* monoclinic HfO<sub>2</sub>, hafnium-site lithium, spin-polarized, total moment 0 μB at charge state -1 and 1 μB at charge state -2, not the lowest-energy structure but a metastable one at charge state -2: r2SCAN (remark: one charge is never the lowest (negative U); one vibration describes it poorly; such values missed their lab check) effective phonon energy (charge -1, along the -1/-2 configuration coordinate) 85 meV, Huang Rhys factor (charge -2, from the geometry of charge -1) 110, effective phonon energy (charge -2, along the -1/-2 configuration coordinate) 33 meV
* monoclinic ZrO<sub>2</sub>, zirconium-site aluminum, total magnetic moment 1 μB for q = 0 and 0 μB for q = -1: DD-r2SCAN (remark: the same atoms are lower as another defect; such values missed their lab check) effective phonon energy (charge 0, along the 0/-1 configuration coordinate) 36 meV, relaxation energy (charge -1, from the geometry of charge 0) 1.49 eV, Huang Rhys factor (charge -1, from the geometry of charge 0) 35, effective phonon energy (charge -1, along the 0/-1 configuration coordinate) 38 meV, emission width at 0 K (electron capture at charge 0) 0.59 eV